Simulation summary

Within ωB97X-D3(BJ), the transition state for the gas-phase protolysis reaction SiCl(CH3)2(NH2) + NH3 → SiCl(CH3)(NH2)2 + CH4 (singlet path) is found to have an interatomic distance R(H-C) of the incipient bond of 1.49 Å and a Mayer bond order between the bond-forming H and C atoms of 0.38. the product complex of the gas-phase protolysis MoHCp(CO)3 + HI → MoHI(CO)3 + CpH (singlet) was studied in ωB97X-D3(BJ), where its d(H–C) for the bond formed by the reaction equals 1.10 Å and its bond order (Mayer) of the H–C bond formed on going from reactants to products equals 0.94. Within ωB97X-D3(BJ), an intermediate of the gas-phase protolysis Ru(C2H5)Cp(CO)2 + H2O2 → Ru(OOH)Cp(CO)2 + C2H6 (singlet, in which the incoming O or N is bound to a CO's carbon) is found to have a d(H–C) for the bond formed by the reaction of 1.10 Å and a bond order (Mayer) of the H–C bond formed on going from reactants to products of 0.93. the transition state for the gas-phase protolysis reaction AlH(CH3)Cl + H2 → AlH2Cl + CH4 (singlet path) was studied in ωB97X-D3(BJ), where its interatomic distance R(H-C) of the incipient bond equals 1.48 Å and its Mayer bond order between the bond-forming H and C atoms equals 0.29.